Q: What does MACE-MPA-0 (machine-learned potential) give for Ga<sub>2</sub>NP (P-6m2) (remark: doubtful: it includes the strain energy of another functional's geometry)?
A: The ΔH<sub>f</sub> is 0.3 eV per atom.